Computed values

compound; case; theory; remark; result
AlN(10-10), with one NH2 on each top Al and one H on each top N; "band of the antisymmetric Al-N stretch of NH bonded to three Al (mixed with the skeletal bend at NH bonded to three Al; one mode per cell) at the reacting site after the step N-H* + Hf(NEtMe)4 → N-Hf(NEtMe)3* + HNEtMe, 0.9 nm² cell"; rev-vdW-DF2; "not checked against measurements; the product may have lower forms"; infrared intensity (per cell, field normal to the surface) 1.1 km/mol
gas-phase reaction HfI → Hf + I; -; a collision-limit estimate on PBE0-D3(BJ); "not checked against measurements; spin-orbit coupling is treated only roughly"; "log10 of an upper bound on the high-pressure rate constant in s⁻¹ (200 °C) -19.3; log10 of an upper bound on the high-pressure rate constant in s⁻¹ (300 °C) -13.4; log10 of an upper bound on the high-pressure rate constant in s⁻¹ (400 °C) -9.3"
fluorine substituting for oxygen in amorphous InGaZnO₄; at an O site originally bonded to Ga at 1.84 Å, Ga at 1.88 Å, Zn at 2.03 Å, Fermi level at the conduction band minimum, against ½F2 and ½O2; HSE06 (relaxed in HSE06); "a learned potential made the glass; not checked against measurements; one site in one model"; formation energy (charge +1) -0.43 eV
vacuum-separated ZrO₂ (101) slab containing 5 cation layers and constructed from the monoclinic structure (space group P21/c); bare; one-shot HSE06 on r2SCAN+rVV10 orbitals and geometries; "not checked against measurements; the k-mesh can miss a band edge"; electron affinity (from the bulk band edge, mean of both faces) 1.88 eV
reaction Ni(iPr-dad)* → Ni(CH3CH(CH3)NCHCHNC(CH3)CH3)* + H* on Al/Ni-terminated NiAl(110); iPr-dad: 1,4-diisopropyl-1,4-diazabutadiene; harmonic transition-state theory on optB88-vdW//rev-vdW-DF2; the same calculation in rev-vdW-DF2 missed its lab check on barriers; "log10 of the forward rate constant in s⁻¹ (200 °C) 4.1; log10 of the forward rate constant in s⁻¹ (300 °C) 5.4; log10 of the forward rate constant in s⁻¹ (400 °C) 6.3; log10 of the backward rate constant in s⁻¹ (300 °C, per site at unit coverages) 5.6"
gaseous TaF4(NHMe); name: tetrafluoro(methylamido)tantalum; ωB97X-D3(BJ); -; "shortest Ta-F distance (center to ligand) 1.874 Å; longest Ta-F distance (center to ligand) 1.886 Å; Ta-N distance 1.943 Å; smallest F-Ta-F angle 91 degrees; largest F-Ta-F angle 176 degrees; smallest F-Ta-N angle 88 degrees"
otherwise H-passivated 4H-SiC(000-1) surface with bilayer-high steps; reaction H(g) + CH3* → CH4(g) (abstraction by a radical) at a surface Si atom at a step's edge, a neighbouring Si bears H, 2.62 nm² cell; rev-vdW-DF2//r2SCAN+rVV10; not checked against measurements; reaction energy (from the separated reactants to the separated products) -1.24 eV
initially bare MgO(100), after adsorbing 8.5 HF per nm²; 1.41 nm² cell; r2SCAN+rVV10; "a rebuilt layer, which a real surface needn't reach; from a provisional projection"; "mean H-O ICOHP (added H bonded to 1 O) -9.29 eV; mean H-O bond order ICOBI (added H bonded to 1 O) 0.78"
the reaction Ti(C6H6)(NH3)* → Ti(C6H6)(NH2)* + H* on N/Ti-terminated TiN(100); -; harmonic transition-state theory on r2SCAN+rVV10//rev-vdW-DF2; the same calculation in rev-vdW-DF2 missed its lab check on barriers; "log10 of the forward rate constant in s⁻¹ (200 °C) 9.7; log10 of the forward rate constant in s⁻¹ (300 °C) 10.2; log10 of the forward rate constant in s⁻¹ (400 °C) 10.6; log10 of the backward rate constant in s⁻¹ (300 °C, per site at unit coverages) 2.6"
the asymmetric 70.5° tilt grain boundary about [110], (0 0 1)/(-2 2 1) in fcc Cu; -; DFT (r2SCAN); a lower structure may exist; "excess volume per area 0.14 Å; shortest Cu-Cu distance 2.41 Å"
amorphous oxide with a metal composition of In:Ga:Zn = 1:1:4; "Zn atom (neighbours O at 1.91, 1.98, 2.29 and 2.30 Å; H at 1.78 Å; nearest metal Ga at 2.87 Å; 1.78 Å from the defect) at an O vacancy holding one H (charge 0; as H on metal; the missing O was bonded to 1 Ga and 2 Zn; nearest metals Ga at 1.8 Å, Zn at 1.9 Å, Zn at 2.1 Å, Zn at 3.2 Å and Zn at 3.2 Å)"; HSE06 on r2SCAN geometries; "not checked against measurements; a learned potential made the glass; the isotropic part lacks core polarization; this form is never the stable one in HSE06"; "isotropic ⁶⁷Zn hyperfine coupling 15.2 MHz; principal ⁶⁷Zn hyperfine value (smallest in size) 13.1 MHz; principal ⁶⁷Zn hyperfine value (middle in size) 14.1 MHz; principal ⁶⁷Zn hyperfine value (largest in size) 18.4 MHz"
amorphous oxide with a metal composition of In:Ga:Zn = 2:1:2; O atom (neighbours Ga at 1.86 Å (which has 4 O), Zn at 1.88 Å (4 O), In at 2.10 Å (5 O)), defect-free, quenched sample 2, 1 eV broadening, energy scale calibrated to ZnO's measured peak; r2SCAN with a full core hole; "such values missed their lab check; a learned potential made the glass"; "onset of the O K-edge absorption (where the cross-section reaches 0.25 Mb) 532.41 eV; centroid of the O K-edge absorption (over 528 to 548 eV) 538.60 eV; peak energy of the O K-edge absorption (1st of 3 peaks) 535.2 eV; peak energy of the O K-edge absorption (2nd of 3 peaks) 537.1 eV; peak energy of the O K-edge absorption (3rd of 3 peaks) 547.4 eV"
NH₃(ads) → NH₂(ads) + H(ads) on Mo(110) at a (CH₃)₃CN precoverage of 2.9 nm⁻²; 1.75 nm² cell; harmonic transition-state theory on optB88-vdW//rev-vdW-DF2; "the same calculation in rev-vdW-DF2 missed its lab check on clean surfaces' barriers; any barrier to entering the layer is left out"; log10 of the reaction probability per collision from the gas (300 °C, if the layer doesn't block it) -1.4
one Ir atom on free-standing pristine monolayer 1T-PtSe2; -; RPBE on r2SCAN+rVV10 geometries; "the same calculation in r2SCAN+rVV10 missed its lab check; may not be converged; a lower state that displaces an atom of the sheet isn't counted"; binding energy (at its deepest site, against the free atom, positive if bound) 3.83 eV
neutral complex [Zr(NO₃)(OH)₃(H₂O)₂] in water; "distorted octahedral, singlet, ligand bound by 1 O; ligand, in any protonation state: nitrate"; ωB97M-V/SMD//B3LYP-D4 with no outer waters; -; "intrinsic atomic orbital charge on Zr 1.73 e; intrinsic atomic orbital charge on the NO3 ligand -0.72 e; mean intrinsic atomic orbital charge per hydroxide ligand -0.44 e; mean intrinsic atomic orbital charge per water ligand 0.15 e; intrinsic atomic orbital charge on the most positive H 0.441 e"
coincidence interface of Cu(111) with two sheets of 2H-MoS2; matched at 19:12 surface cells, rotated by 6.6°, MoS2 strained by -0.2% and -0.2%; DFT (r2SCAN); "this method missed its lab check; an idealized interface"; work of adhesion 0.55 J/m²